Within r2SCAN+rVV10, the reaction O-[C5H13O2Si]* + HfCl4 → O-HfCl3* + [C5H13O2Si]Cl at a full inhibitor layer of trimethoxy(propyl)silane (bound by Si(nPr)(OMe)3 + H* → SiC5H13O2* + CH4O; 2.0 per nm²), less one molecule per cell, on OH-terminated a-WO3 (4.1 OH/nm²) as a model for tungsten native oxide (1.46 nm² surface unit cell) (remark: an unconfirmed saddle; one patch of a glass that a learned potential made) is found to have a Si–Cl distance of the forming or breaking bond in the activated complex of 2.40 Å, a Hf–O distance of the forming or breaking bond in the activated complex of 2.84 Å, a Si–O distance of the forming or breaking bond in the activated complex of 2.16 Å and a Hf–Cl distance of the forming or breaking bond in the activated complex of 2.53 Å.
The reaction O-[C3H9Si]* + HfCl4 → O-HfCl3* + [C3H9Si]Cl at a full inhibitor layer of (dimethylamino)trimethylsilane (bound by SiMe3(NMe2) + H* → SiC3H9* + C2H7N; 2.5 per nm²), less one molecule per cell, on low-cristobalite SiO2(101) carrying 4.9 single (non-geminal) silanols per nm² (1.63 nm² surface unit cell) was studied in r2SCAN+rVV10, where its Si–Cl distance of the forming or breaking bond in the activated complex equals 2.64 Å, its Hf–O distance of the forming or breaking bond in the activated complex equals 2.20 Å, its Si–O distance of the forming or breaking bond in the activated complex equals 2.38 Å and its Hf–Cl distance of the forming or breaking bond in the activated complex equals 2.42 Å.
The reaction O-[C3H9Si]* + GaCl3 → O-GaCl2* + [C3H9Si]Cl at a full inhibitor layer of (dimethylamino)trimethylsilane (bound by SiMe3(NMe2) + H* → SiC3H9* + C2H7N; 2.5 per nm²), less one molecule per cell, on amorphous HfO2 film surface with an areal OH density of 6.7/nm² (1.19 nm² surface unit cell) was studied in r2SCAN+rVV10 (remark: one patch of a glass that a learned potential made), where its Si–Cl distance of the forming or breaking bond in the activated complex equals 2.43 Å, its Ga–O distance of the forming or breaking bond in the activated complex equals 1.85 Å, its Si–O distance of the forming or breaking bond in the activated complex equals 2.09 Å and its Ga–Cl distance of the forming or breaking bond in the activated complex equals 2.25 Å.
The reaction Si2Cl6 → Si(SiCl3)Cl2* + Cl* at a full inhibitor layer of aniline (bound by aniline → C6H6N* + ½ H2; 2.7 per nm²), less one molecule per cell, on bare W(110) (1.48 nm² cell) was studied in r2SCAN+rVV10 (remark: other bonds change too), where its Si–Cl distance of the forming or breaking bond in the activated complex equals 2.65 Å, its Si–W distance of the forming or breaking bond in the activated complex equals 2.51 Å and its Cl–W distance of the forming or breaking bond in the activated complex equals 3.49 Å.